With r2SCAN+rVV10, we obtain for the reaction O-NbF4* + H2O → O-NbF3(OH)* + HF (co-reactant's ligand exchange; following O-H* + NbF5 → O-NbF4* + HF; the grafted Nb is bonded to one O and one OH of the surface) on hydroxylated α-cristobalite SiO₂(101) (single silanols, 4.9 OH/nm²) (1.63 nm² surface cell) a Nb-O distance at the transition state (a bond that the reaction forms) of 1.99 Å, a H-O distance at the transition state (a bond that the reaction forms) of 0.98 Å, a H-F distance at the transition state (a bond that the reaction forms) of 1.08 Å, a O-H distance at the transition state (a bond that the reaction breaks, shorter of two) of 1.27 Å, a O-H distance at the transition state (a bond that the reaction breaks, longer of two) of 2.15 Å and a Nb-F distance at the transition state (a bond that the reaction breaks) of 2.19 Å.